Simulation summary

Calculations on LiNbO3-type magnesium titanate (R3c) (+2.25% uniaxial strain along [1-100], other dimensions held) with r²SCAN yield a directionally averaged hole effective mass (harmonic mean) of 2.119 m₀, a total energy per atom referenced to zero strain of 5.133 meV per atom and a uniaxial stress (tension positive) of 7.011 GPa.